Formula	Symmetry	System	Functional	Density of states within about 0.2 eV of the Fermi level [states/eV per atom]	Mean Fermi velocity [10⁵ m/s]	Spin polarisation near the Fermi level [%]	Largest spin moment on one atom [μB]
FePtPd2	Fm-3m	at 4 GPa	WC	0.819	3.054	-17.89	3.112